Simulation summary

KS2Y (R-3m, No. 166), +1% uniaxial deformation along [11-20] by r2SCAN -> c-axis lattice parameter 21.90 Å, mass density 3.067 g/cm3, mean nearest-neighbour distance 2.869 Å, minimum distance from K to its nearest neighbors 3.190 Å, first-shell K bond distance (max.) 3.196 Å, average lateral strain -0.243 % [measured: unstrained KS2Y (NaFeO2 type, R-3m): a = 4.022, c = 21.856 Å]